DFT results

At the r2SCAN ΔSCF on r2SCAN+rVV10 geometries level, a surface Sn atom (bonded to 5 O, and to Cl of the adsorbate; 1.3 Å below the adsorbate-free surface's top heavy atom) beside reacted SiMe3Cl (split into C3H9Si (on O) and Cl (on Sn)) on clean (110) face of SnO2 in the rutile structure (at a coverage of 0.78/nm²) (remark: its lab check passed, but had no case like this; its calibration, in a metal, may not carry over; other products may be lower; less sure, as electrons probably drifted into a level that the hole pulls down) shows a core-level Sn 3d5/2 binding energy (from the vacuum level of the adsorbate-free surface, calibrated to one measured line) of 493.21 eV.
According to PBEsol ΔSCF on r2SCAN+rVV10 geometries, a Sn atom (bonded to 4 N) of intact adsorbed Sn(NMe2)4 on fluorinated (-111) surface of monoclinic HfO2 with 18.3 F atoms per nm² (at a coverage of 0.76/nm²) (remark: its lab check passed, but had no case like this; the surface is metastable, as it has a lower form; its calibration, in a metal, may not carry over; a bond of the surface opens) has a core-level Sn 3d5/2 binding energy (from the vacuum level of the adsorbate-free surface, calibrated to one measured line) of 493.86 eV.
At the PBEsol ΔSCF on r2SCAN+rVV10 geometries level, a Sn atom (in C6H18N3Sn; bonded to 3 N, and to Ge of the surface) of reacted Sn(NMe2)4 (split into C6H18N3Sn (on Ge and Si) and C2H6N (on Si)) on bare Si0.5Ge0.5(100), with buckled dimers (p(2×2)) (coverage 0.82 per nm²) (remark: its lab check passed, but had no case like this; one random arrangement of the alloy; its calibration, in a metal, may not carry over; other products may be lower) shows a core-level Sn 3d5/2 binding energy (from the vacuum level of the adsorbate-free surface, calibrated to one measured line) of 491.03 eV.